Task: estimate the HSE06 ΔSCF on r²SCAN geometries result for an O atom (neighbours Ga at 1.85 Å (which has 4 O), Zn at 1.98 Å (4 O), In at 2.17 Å (6 O)) in reduced-density amorphous InGaZnO4 (ρ = 5.24 g cm⁻³) (defect-free, quenched sample 8) (remark: not checked against measurements; a learned potential made the glass).
Answer: oxygen 1s core-level binding energy minus its mean value in the film without defects -0.45 eV